Calculated properties

formula  symmetry  system  method  remark  ΔE$_{f}$ [eV]
ordered BaMg$_{2}$Sn$_{1.5}$Ge$_{0.5}$  P$\bar{4}$m2  neutral missing tin atom (5-fold site), 30-atom cell, from the pure elements  HSE06  doubtful: it includes the strain energy of another functional's geometry  1.8